First-principles data

amorphous InGaZnO4, reaction In-O + NH3 → In-NH2 + H-O of one molecule with one In-O bond, at one 2.13 Å bond picked as typical, with the attacked In bonded to 5 O, and the leaving O to 1 Ga, 2 Zn and 1 In at angles of 110°, 114° and 116° to the bond, before the molecule comes by r2SCAN+rVV10 (remark: a learned potential made the glass) -> net atomic charge on the attacked In (Bader) 1.93 e, Bader charge on the leaving O atom -1.28 e